DFT results

formula  case  method  remark  (+1/0) charge transition level above the VBM of β-Ga2O3 [eV]
O vacancy defect near the interface of an amorphous Al2O3 film with a β-Ga2O3(-201) substrate  1.1 Å into the amorphous Al2O3 from interface 1  HISS  one site in one model; a metastable level in HSE06; the same calculation in HSE06 missed its lab check  4.12